NiNbTaSi2 (No. 8) | BLYP (remark: doubtful: it includes the strain energy of another functional's geometry) | mixing energy relative to Nb2NiSi2 and Ta2NiSi2 in the Immm structure: -1.155 meV/atom